Calculated properties

gaseous TaCl3I, name: trichloroiodotantalum; binary-encounter-Bethe (BEB) theory on Hartree-Fock orbitals with an ωB97M-V threshold (remark: not checked against measurements; Hartree-Fock's electronic state may differ from DFT's); total ionization cross section at an incident electron energy of 50 eV: 17.1 Å²; total ionization cross section at an incident electron energy of 70 eV: 17.6 Å²; total ionization cross section at an incident electron energy of 100 eV: 16.8 Å²; total ionization cross section at an incident electron energy of 200 eV: 12.9 Å²; total ionization cross section at an incident electron energy of 500 eV: 7.36 Å²; total ionization cross section at an incident electron energy of 1000 eV: 4.41 Å²
hexafluorobutadiene adsorbed on bare Si(100), with buckled dimers (p(2×2)), coverage 0.85 × 10¹⁴ cm⁻², molecular state; r2SCAN+rVV10 (remark: this method missed its lab check); ΔE_ads (negative means binding): -3.43 eV
a free-standing (011) film of 8 cation layers cut from polar orthorhombic (Pca21) HfO2, polar axis c, with 1 × (Cl⁻ added on the positive face and H⁺ added on the negative face) per 37 Å² cell; r2SCAN+rVV10 (remark: not checked against measurements); separation of cation layers 7 and 8 (layer 1 at the face with positive polarization charge): 1.603 Å
gas-phase reaction Zn(NMe2)(OH) → Zn(OH) + NMe2; PBE0-D3(BJ); interatomic distance from zinc to the nitrogen atom of the leaving ligand in the reactant: 1.787 Å; total bond order to the leaving ligand (Wiberg-Mayer analysis): 0.55; inverse compliance constant of the breaking bond: 333 N/m; Bader charge of the leaving ligand in the reactant: -0.51 e; vertical electronic dissociation energy (unrelaxed fragments): 280 kJ/mol
Ag in Fm-3m, Sb on Ag's site at the coherent twin boundary on (111); r2SCAN (VASP) (remark: not checked against measurements); E_seg at the site nearest the fault plane, negative for binding: -0.030 eV
a-SiO2 with CH3 bonded to surface Si at 4.1 groups/nm², surface Si atom (bonded to 2 O and C, and to Cl of the adsorbate; 1.9 Å below the adsorbate-free surface's top heavy atom) beside reacted atomic Cl (bonded to the surface, from which CH3 came loose), adsorbate coverage of 0.69 per nm²; r2SCAN on r2SCAN+rVV10 geometries (remark: one small patch, and a learned potential made the glass; other products may be lower); ground-state Bader charge of Si: 3.05 e; Bader charge on core-ionised Si, counting the hole's positive charge: 2.77 e
bixbyite Y2O3, substitutional fluorine impurity at the oxygen site; HSE06 (remark: a lower state may be missing; the host's gap may be too narrow; this method missed its lab check); (0/+) defect level above the top of the valence band: 5.06 eV; (0/+) defect level below the bottom of the conduction band: 0.60 eV
a-InGaZnO4 cooled at a rate of 3 × 10¹² K/s, O atom (bonded to 2 Ga and 2 Zn at 1.93 to 2.06 Å), sample 4, generated by quenching, no defect introduced; LAK on r2SCAN geometries (remark: such values missed their lab check; a learned potential made the glass); nuclear quadrupole coupling constant C_Q of ¹⁷O: 3.07 MHz
O in an interstitial site at the Al3Sc(111)–Ti(0001) coincidence boundary, A = 0.87 nm² per solute, coincidence lattice of 1:4 surface meshes, azimuthal rotation 0°, Ti strained by -1.6% and -1.6%; RPBE (remark: the same calculation in r2SCAN missed its lab check; an idealized interface, with no sites tried inside the Ti; the conductor would break within itself first); free-surface minus interface segregation energy per solute atom (Rice-Wang, negative = embrittling), with the solute on the Ti fracture surface: -1.53 eV
bond scission in CCN* to give CN* and C* on the RhSi(011) slab terminated by Si atoms (structure type MnP, bulk cell with b < a < c); rev-vdW-DF2 (remark: this method missed its lab check); intrinsic activation energy of the surface step, from the adsorbed reactant: 1.91 eV
TiN in Fm-3m, N-ended (111) surface, unreconstructed; RPBE on rescaled PBEsol geometries (remark: not checked against measurements); specific surface energy (chemical potentials midway between the pure elements' limits): 2.9 J m⁻²
bare Ru(0001) surface, reaction MoO2Cl2 → MoO2Cl* + Cl* at a full inhibitor layer of (dimethylamino)trimethylsilane (bound by SiMe3(NMe2) → SiC5H14N* + ½ H2; 1.9 per nm²), less one molecule per cell,, 1.57 nm² supercell, gas pressure 10 Pa; transition-state theory on optB88-vdW//r2SCAN+rVV10 (remark: not checked against measurements; an upper limit; with estimated vibrations); log10(net TOF / s⁻¹) at 250 °C, without competing reactions: 4.2; log10(net TOF / s⁻¹) at 400 °C, without competing reactions: 4.2; log10(net TOF / s⁻¹) at 550 °C, without competing reactions: 4.1
amorphous In-Ga-Zn oxide (In:Ga:Zn = 10:1:1), In atom (neighbours O at 2.06, 2.10, 2.15, 2.23 and 2.33 Å; nearest metal In at 2.96 Å; 2.34 Å from the defect) at an O vacancy (charge +1; the missing O was bonded to 2 In and 1 Ga; nearest metals Ga at 2.0 Å, In at 2.3 Å, In at 2.7 Å, Zn at 3.6 Å and Ga at 3.8 Å); HSE06 on r2SCAN geometries (remark: a learned potential made the glass; this form is never the stable one in HSE06); s-orbital spin population in the atom's PAW sphere: 0.017 electrons; l = 1 projected spin population in the atom's PAW augmentation sphere: 0.019 electrons; d contribution to the atomic spin moment inside the PAW sphere: 0.006 electrons
3-hexyne adsorbed on β-Si3N4(0001) with 6.0 F and 6.0 NH per nm², coverage 0.67 per nm², intact; ωB97M-V//r2SCAN+rVV10 (remark: not checked against measurements); ΔE_ads (negative means binding): -0.58 eV
three-step thermal ALD of Rh on the Rh(111) surface (Rh(acac)(CO)2 → HI → H2), doses: 10 Pa for 2 s then 100 Pa for 10 s then 100 Pa for 10 s, with 5 s purges, acac: acetylacetonate; a mean-field microkinetic model on optB88-vdW//rev-vdW-DF2 (worse than guessing on published processes) (remark: this model missed its lab check; the model has no sink for the precursor's carbon, so any that stays limits growth; no sign that the precursor is stable; saturation is unsure, as dense layers rebuild the surface); upper edge of the ALD window within the scanned range of 50 to 400 °C: 225 °C
the gas-phase dissociative electron attachment e⁻ + SnMe2Br → SnMeBr + CH3⁻; PBE0-D3(BJ)//ωB97X-D3(BJ) (remark: not checked against measurements); reaction threshold energy from thermochemistry at 0 K: 1.47 eV